DFT results

Crystal; Case; Method; Remark; Result
O vacancy decorated with 2 H atoms near the amorphous Al2O3/amorphous InGaZn4O7 interface; 0.4 Å from interface 2 on the amorphous Al2O3 side; HSE06; "one site in one model; one charge is only metastable; includes a wider rearrangement of the stack; this method missed its lab check"; "E(+2/+1) − E_V, with E_V of amorphous InGaZn4O7 4.43 eV; E(+2/0) − E_V, with E_V of amorphous InGaZn4O7 2.99 eV"
ruthenium (0001) bearing a complete H adlayer in the fcc positions; "O atom (in C9H24NO3Si, which has no bond to the surface; bonded to C and Si; one of 3 alike) of reacted (3-aminopropyl)triethoxysilane (turned into C9H24NO3Si (with H from the slab, with no bond to the surface)), coverage 0.63 × 10¹⁴ cm⁻²"; r2SCAN on r2SCAN+rVV10 geometries; other products may be lower; "net Bader charge of the oxygen atom in the ground state -1.40 e; max–min spread in initial-state O 1s chemical shifts among like atoms 0.44 eV"
amorphous multicomponent oxide with In, Ga and Zn cations in a mole ratio of 4:2:3; O atom (neighbours Zn at 2.01 Å (which has 4 O), In at 2.12 Å (5 O), In at 2.21 Å (6 O), In at 2.33 Å (6 O)), melt-quench model no. 1, without defects, 1 eV smearing, energy calibration from the experimental ZnO peak position; r2SCAN with half a core hole; "such values missed their lab check; a learned potential made the glass"; "O K-edge onset energy (σ = 0.25 Mb) 531.51 eV; intensity-weighted mean energy of the O K-edge absorption (528–548 eV) 538.24 eV; X-ray absorption peak energy E_p (O K edge, 1st of 2 peaks) 533.4 eV; energy position of oxygen K-edge XANES peak 2 of 2 536.3 eV"
adsorbed MoOCl4 on the hydroxylated (-111) surface of monoclinic ZrO2, with 4.5 bridging OH groups per nm²; coverage 0.75 × 10¹⁴ cm⁻², molecular state; RPA@PBEsol//r2SCAN+rVV10; "not checked against measurements; a bond of the surface opens"; binding energy to the surface (negative if bound) -2.28 eV
gaseous AlMe2(iPr); name: isopropyldimethylaluminium; r2SCAN-D4//ωB97X-D3(BJ); "not checked against measurements; the ion is at best metastable"; "EA (adiabatic) 0.20 eV; first VDE of the corresponding monoanion 0.87 eV"
gas-phase reaction SiMe2(NMe2)2 + NH3 → SiMe(NH2)(NMe2)2 + CH4; -; transition-state theory on ωB97M(2)//PBE0-D3(BJ); "not checked against measurements; the barrier from the reactants' complex may be much higher"; "common logarithm of the pseudo-unimolecular rate constant in s⁻¹ at 200 °C with the co-reactant at 100 Pa -22.9; common logarithm of the pseudo-unimolecular rate constant in s⁻¹ at 300 °C with the co-reactant at 100 Pa -18.5; common logarithm of the pseudo-unimolecular rate constant in s⁻¹ at 400 °C with the co-reactant at 100 Pa -15.4"
gas-phase dissociation Sc(MeCp)2 → Sc(MeCp) + MeCp; -; PBE0-D3(BJ)//ωB97X-D3(BJ); not checked against measurements; BDE at 0 K 4.33 eV
amorphous multicomponent oxide with In, Ga and Zn cations in a mole ratio of 2:1:2; "O atom (bonded to 2 In and 1 Zn; 3.37 Å from the defect) at interstitial H (charge -1; as a hydroxyl; nearest metals Zn at 2.3 Å, In at 2.5 Å, Zn at 2.5 Å, In at 2.6 Å and Ga at 2.7 Å)"; HSE06 on r2SCAN geometries; "such values missed their lab check; a learned potential made the glass; it may ionize in a larger cell; metals trap two of the electrons, and in HSE06 such forms are almost never as stable as charge +1; includes a lasting rearrangement of the glass"; nuclear quadrupole coupling constant C_Q of ¹⁷O -2.21 MHz